First-principles data

TaNb2N3 in P-6m2, under +1.5% of biaxial strain in the (0001) plane / vdW-DF-cx / D(E) averaged from about 0.4 eV below to about 0.4 eV above EF: 0.142 states/eV per atom
TaMoS4 in C2/m, No. 12 / r2SCAN+D3(BJ) / D(E) averaged from about 0.4 eV below to about 0.4 eV above EF: 0.434 states/eV per atom
ordered Si2.5Ge1.5C in Cm, No. 8 / r2SCAN+SOC / D(E) averaged from about 0.4 eV below to about 0.4 eV above EF: 0.066 states/eV per atom
ordered Si2.5Ge0.5C2 in Imm2, No. 44 / r²SCAN / D(E) averaged from about 0.4 eV below to about 0.4 eV above EF: 0.076 states/eV per atom
Si2CGe in Pmn21, No. 31, aluminum incorporated on the silicon sublattice (4-fold site), 1 in every 16 substituted / GGA-PBEsol / D(E) averaged from about 0.4 eV below to about 0.4 eV above EF: 0.141 states/eV per atom
Ti6GaAl5 in C2/m, No. 12 / r2SCAN+SOC / D(E) averaged from about 0.4 eV below to about 0.4 eV above EF: 0.764 states/eV per atom
orthorhombic PtSi, neutral vacancy on the silicon sublattice, calculated in a cell of 32 atoms / GGA-PBEsol / D(E) averaged from about 0.4 eV below to about 0.4 eV above EF: 0.231 states/eV per atom
ordered VSSe0.5Te0.5 in P3m1, No. 156 / SCAN / D(E) averaged from about 0.4 eV below to about 0.4 eV above EF: 0.376 states/eV per atom / spin polarization near EF: -46.76 % / largest local magnetic moment (spin contribution): 1.136 μB
HgBa2CuO4 in P4/mmm, No. 123 / GGA-PBE (remark: doubtful) / D(E) averaged from about 0.4 eV below to about 0.4 eV above EF: 0.091 states/eV per atom
TaWO4 in Cmmm / rVV10 / D(E) averaged from about 0.4 eV below to about 0.4 eV above EF: 0.423 states/eV per atom
WMoAl10 in P312 / GGA-PBEsol / D(E) averaged from about 0.4 eV below to about 0.4 eV above EF: 0.200 states/eV per atom
Ta3NbS8 in Cm, neutral S vacancy (site 4 of 4), 24-atom cell / LDA (remark: doubtful) / D(E) averaged from about 0.4 eV below to about 0.4 eV above EF: 0.521 states/eV per atom